Computed values

We ran DFT-PBEsol on a (010)-cut slab of calcium fluoride (CaF2) (thickness ≈ 7 Å, Br substituted for the outermost F) and found that its E_vac − E_VBM is 7.5 eV.
When the (010) surface of SnGe2Te3 (Cm) (6.5 Å film) is calculated with DFT-HSE06, the E_vac − E_VBM is 5.1 eV.
We ran DFT-HSE06 on a (001)-cut slab of rubidium bromide (RbBr) (thickness ≈ 10 Å, K substituted for the outermost Rb) and found that its E_vac − E_VBM is 6.9 eV.
When a 2D form of GaIn3Se4 (No. 11) (1L) is calculated with PBE+D3(BJ) (remark: doubtful), the E_vac − E_VBM is 6.0 eV.
We ran DFT (LDA) on a sheet of Bi3SbTe6 (Pm) (1 layer) and found that its E_vac − E_VBM is 5.4 eV.
When the (100) facet of tantalum pentoxide (Ta2O5) (No. 65) (7.7 Å slab) is calculated with HSE06@PBE, the E_vac − E_VBM is 7.7 eV.
When the (100) surface of Ca2Sb (I4/mmm) (4.7 Å film) is calculated with DFT-PBE, the E_vac − E_VBM is 1.7 eV.
We ran PBE+D3(BJ) on As3In4Sb (11-20) (No. 156) (11.1 Å slab) and found that its E_vac − E_VBM is 4.7 eV.
We ran DFT-PBE on B1 sodium hydride (110) (5.1 Å slab) and found that its E_vac − E_VBM is 3.9 eV.
When a 2D form of Ge2SeTe (No. 26) (3L) is calculated with DFT (LDA) (remark: doubtful), the E_vac − E_VBM is 4.4 eV.
We ran DFT (LDA) on the (001) facet of moganite (silica) (No. 15) (13.7 Å slab) and found that its E_vac − E_VBM is 7.1 eV. Experimentally, SiO2 (amorphous) has an ionisation energy of 9.4 eV.
When the (10-11) surface of R8 Si (R-3) (15.1 Å film, hydrogen-capped) is calculated with DFT (LDA), the E_vac − E_VBM is 4.2 eV.